DFT results

1. cubic Sr2PtHfO6 [#225]: DFT (r2SCAN) B/G 1.91, speed of longitudinal sound waves 6.19 km s⁻¹, shear wave velocity 3.44 km s⁻¹, average speed of sound 3.83 km s⁻¹, Debye temperature (Θ_D) 484 K, lower limit of lattice thermal conductivity 1.3 W m-1 K-1
2. tetragonal Ag2CdO4 [#88]: DFT (r2SCAN) B/G 2.72, speed of longitudinal sound waves 4.94 km s⁻¹, shear wave velocity 2.46 km s⁻¹, average speed of sound 2.76 km s⁻¹, Debye temperature (Θ_D) 355 K, lower limit of lattice thermal conductivity 1.0 W m-1 K-1
3. tetragonal ZrRuGa5 [#123]: DFT (r2SCAN) (remark: metallic, and in good metals electrons carry most of the heat) B/G 2.18, speed of longitudinal sound waves 5.04 km s⁻¹, shear wave velocity 2.69 km s⁻¹, average speed of sound 3.00 km s⁻¹, Debye temperature (Θ_D) 349 K, lower limit of lattice thermal conductivity 0.88 W m-1 K-1
4. monoclinic Cu2ZnSiTe3S [#8]: DFT (r2SCAN) B/G 2.09, speed of longitudinal sound waves 4.32 km s⁻¹, shear wave velocity 2.34 km s⁻¹, average speed of sound 2.61 km s⁻¹, Debye temperature (Θ_D) 269 K, lower limit of lattice thermal conductivity 0.60 W m-1 K-1
5. hexagonal Zr6SnO2F22 [#186]: DFT (r2SCAN) B/G 2.36, speed of longitudinal sound waves 6.07 km s⁻¹, shear wave velocity 3.16 km s⁻¹, average speed of sound 3.53 km s⁻¹, Debye temperature (Θ_D) 461 K, lower limit of lattice thermal conductivity 1.3 W m-1 K-1
6. monoclinic C3H5Cl3MnN2 [#15]: r²SCAN+rVV10 B/G 2.40, speed of longitudinal sound waves 3.66 km s⁻¹, shear wave velocity 1.89 km s⁻¹, average speed of sound 2.12 km s⁻¹, Debye temperature (Θ_D) 268 K, lower limit of lattice thermal conductivity 0.75 W m-1 K-1
7. monoclinic LaYO2Se [#11]: DFT (r2SCAN) B/G 2.33, speed of longitudinal sound waves 4.84 km s⁻¹, shear wave velocity 2.53 km s⁻¹, average speed of sound 2.83 km s⁻¹, Debye temperature (Θ_D) 309 K, lower limit of lattice thermal conductivity 0.74 W m-1 K-1
8. monoclinic Bi2Se3 (dibismuth triselenide) [#11]: r²SCAN+rVV10 B/G 2.30, speed of longitudinal sound waves 2.65 km s⁻¹, shear wave velocity 1.39 km s⁻¹, average speed of sound 1.56 km s⁻¹, Debye temperature (Θ_D) 148 K, lower limit of lattice thermal conductivity 0.31 W m-1 K-1; vs experimental value: Bi2Se3 (R-3m): Debye temperature 180 K
9. rhombohedral SrCa8Sb6 [#148]: r²SCAN+rVV10 B/G 2.00, speed of longitudinal sound waves 3.90 km s⁻¹, shear wave velocity 2.14 km s⁻¹, average speed of sound 2.38 km s⁻¹, Debye temperature (Θ_D) 218 K, lower limit of lattice thermal conductivity 0.43 W m-1 K-1
10. SrIr4Si3 [P4/mmm]: DFT (r2SCAN) (remark: metallic, and in good metals electrons carry most of the heat) B/G 1.63, speed of longitudinal sound waves 4.62 km s⁻¹, shear wave velocity 2.68 km s⁻¹, average speed of sound 2.98 km s⁻¹, Debye temperature (Θ_D) 348 K, lower limit of lattice thermal conductivity 0.85 W m-1 K-1
11. cubic Ba4Zn6F19 [#197]: DFT (r2SCAN) (remark: metallic, and in good metals electrons carry most of the heat) B/G 2.26, speed of longitudinal sound waves 4.46 km s⁻¹, shear wave velocity 2.35 km s⁻¹, average speed of sound 2.63 km s⁻¹, Debye temperature (Θ_D) 320 K, lower limit of lattice thermal conductivity 0.85 W m-1 K-1
12. Fe2Co3 [R-3m]: DFT (r2SCAN) (remark: metallic, and in good metals electrons carry most of the heat) B/G 1.70, speed of longitudinal sound waves 6.48 km s⁻¹, shear wave velocity 3.72 km s⁻¹, average speed of sound 4.13 km s⁻¹, Debye temperature (Θ_D) 548 K, lower limit of lattice thermal conductivity 1.5 W m-1 K-1
13. orthorhombic Nb3Rh3Pd2 [#71]: DFT (r2SCAN) (remark: metallic, and in good metals electrons carry most of the heat) B/G 2.76, speed of longitudinal sound waves 5.61 km s⁻¹, shear wave velocity 2.77 km s⁻¹, average speed of sound 3.11 km s⁻¹, Debye temperature (Θ_D) 373 K, lower limit of lattice thermal conductivity 1.0 W m-1 K-1
14. cubic Cu6TiGeS8 [#216]: DFT (r2SCAN) (remark: metallic, and in good metals electrons carry most of the heat) B/G 3.79, speed of longitudinal sound waves 5.18 km s⁻¹, shear wave velocity 2.29 km s⁻¹, average speed of sound 2.58 km s⁻¹, Debye temperature (Θ_D) 292 K, lower limit of lattice thermal conductivity 0.79 W m-1 K-1
15. orthorhombic Sc3Ti [#44]: DFT (r2SCAN) (remark: metallic, and in good metals electrons carry most of the heat) B/G 1.79, speed of longitudinal sound waves 5.77 km s⁻¹, shear wave velocity 3.27 km s⁻¹, average speed of sound 3.63 km s⁻¹, Debye temperature (Θ_D) 380 K, lower limit of lattice thermal conductivity 0.85 W m-1 K-1
16. cubic NbNi4Pd [#216]: DFT (r2SCAN) (remark: metallic, and in good metals electrons carry most of the heat) B/G 2.02, speed of longitudinal sound waves 6.24 km s⁻¹, shear wave velocity 3.40 km s⁻¹, average speed of sound 3.80 km s⁻¹, Debye temperature (Θ_D) 492 K, lower limit of lattice thermal conductivity 1.4 W m-1 K-1
17. cubic NiTe2 (nickel ditelluride) [#205]: DFT (r2SCAN) (remark: metallic, and in good metals electrons carry most of the heat) B/G 1.11, speed of longitudinal sound waves 3.79 km s⁻¹, shear wave velocity 2.42 km s⁻¹, average speed of sound 2.66 km s⁻¹, Debye temperature (Θ_D) 280 K, lower limit of lattice thermal conductivity 0.60 W m-1 K-1
18. orthorhombic Ba3In2As4 [#58]: r²SCAN+rVV10 B/G 1.68, speed of longitudinal sound waves 3.63 km s⁻¹, shear wave velocity 2.09 km s⁻¹, average speed of sound 2.32 km s⁻¹, Debye temperature (Θ_D) 217 K, lower limit of lattice thermal conductivity 0.43 W m-1 K-1
19. tetragonal YZr2Ag [#99]: DFT (r2SCAN) (remark: metallic, and in good metals electrons carry most of the heat) B/G 2.10, speed of longitudinal sound waves 4.42 km s⁻¹, shear wave velocity 2.39 km s⁻¹, average speed of sound 2.67 km s⁻¹, Debye temperature (Θ_D) 276 K, lower limit of lattice thermal conductivity 0.62 W m-1 K-1
20. tetragonal SrMg4Ag5 [#123]: DFT (r2SCAN) (remark: metallic, and in good metals electrons carry most of the heat) B/G 3.37, speed of longitudinal sound waves 3.66 km s⁻¹, shear wave velocity 1.69 km s⁻¹, average speed of sound 1.90 km s⁻¹, Debye temperature (Θ_D) 209 K, lower limit of lattice thermal conductivity 0.53 W m-1 K-1
21. trigonal BaGaTeO6 [#163]: DFT (r2SCAN) (remark: metallic, and in good metals electrons carry most of the heat) B/G 2.88, speed of longitudinal sound waves 4.99 km s⁻¹, shear wave velocity 2.43 km s⁻¹, average speed of sound 2.73 km s⁻¹, Debye temperature (Θ_D) 329 K, lower limit of lattice thermal conductivity 0.90 W m-1 K-1
22. La3ZrPd12 [P4/mmm]: DFT (r2SCAN) (remark: metallic, and in good metals electrons carry most of the heat) B/G 2.40, speed of longitudinal sound waves 4.42 km s⁻¹, shear wave velocity 2.29 km s⁻¹, average speed of sound 2.56 km s⁻¹, Debye temperature (Θ_D) 292 K, lower limit of lattice thermal conductivity 0.73 W m-1 K-1
23. tetragonal Cu2InGaTe4 [#121]: r²SCAN+rVV10 B/G 2.25, speed of longitudinal sound waves 3.81 km s⁻¹, shear wave velocity 2.01 km s⁻¹, average speed of sound 2.25 km s⁻¹, Debye temperature (Θ_D) 220 K, lower limit of lattice thermal conductivity 0.47 W m-1 K-1
24. tetragonal La3Ru2Au [#123]: DFT (r2SCAN) (remark: metallic, and in good metals electrons carry most of the heat) B/G 4.70, speed of longitudinal sound waves 3.36 km s⁻¹, shear wave velocity 1.37 km s⁻¹, average speed of sound 1.55 km s⁻¹, Debye temperature (Θ_D) 160 K, lower limit of lattice thermal conductivity 0.41 W m-1 K-1